First-principles data

Crystal & Space group & Method & Theoretical band gap Eg [eV] \\
\hline
CePO4 & P6_222 & r2SCAN+U & 2.0 \\
LiFeVP2O8F2 & P1 & hybrid DFT (HSE06) & 3.1 \\
NbTiBaNaO6 & F-43m & hybrid DFT (HSE06) & 3.0 \\
Cs2Ca3Br8 & C2/m & hybrid DFT (HSE06) & 5.7 \\